Crystal & Space group & Case & Functional & Remark & Formation energy with Fermi level at valence band top (charge 0) [eV] \\
\hline
tetragonal ordered Ga0.5Al0.5Sb & P-4m2, no. 115 & Pb_{Ga}, ordered alloy, elemental reference states for all atomic chemical potentials & HSE & not converged with the cell's size; not checked against measurements & 1.63 \\